Calculated properties

| Compound | Symmetry | System | Method | Remark | Result |
|---|---|---|---|---|---|
| Hf3SiO8 | P-43m | Bi substituting for Si, 1 in 4 | optB86b-vdW | - | net spin moment of the cell 0.999 μB; largest spin moment on one atom 0.200 μB |
| Ag3Hf (1 0 0) surface | #129 | slab thickness = 9.6 Å | optB88-vdW | - | density of states within about 0.2 eV of the Fermi level 0.468 states/eV per atom |
| GaCa2GeAs (0 1 0) surface | #11 | slab thickness = 8.3 Å | DFT (r2SCAN) | - | surface energy 0.85 J/m² |
| chalcopyrite ZnGeP2 | I-42d | Sn substituting for Ge, 1 in 16 | hybrid DFT (HSE06) | doubtful: it includes the strain energy of another functional's geometry | substitution energy 0.21 eV |
| Fe11Si5 | #221 | - | OFR2 | - | density of states within about 0.4 eV of the Fermi level 0.729 states/eV per atom; spin polarisation near the Fermi level 46.72 %; largest spin moment on one atom 2.590 μB |
| NiPdSi2 | #11 | - | DFT-LDA | - | computed band gap 0.00 eV |
| Ga3In5Te2Se6 | #8 | two-dimensional crystal, 1 ML | r2SCAN+D3(BJ) | doubtful | electron affinity 4.00 eV |
| RhScSi3 | #65 | platinum on the rhodium site (PtRh), Pt doping level: 10% | hybrid DFT (HSE06) | - | density of states within about 0.4 eV of the Fermi level 0.299 states/eV per atom |
| W4AlSe8 | F-43m | (001) surface, 10.1 Å film | hybrid DFT (HSE06) | - | density of states within about 0.2 eV of the Fermi level 0.328 states/eV per atom |
| Sc8Si3Te4Se | R-3m | neutral Te vacancy (site 1 of 2), 32-atom cell | DFT (r2SCAN) | - | mean outward shift of the defect site's first shell of neighbours -0.044 Å; largest shift of a host atom 0.059 Å |
| CaNiAl | Pbcm | (010) surface, 7.5 Å film | SevenNet-l3i5 (machine-learned potential) | - | surface energy 1.18 J/m² |
| NiIn3 | P42/mnm | - | DFT (r2SCAN) | - | formation energy -0.10 eV per atom |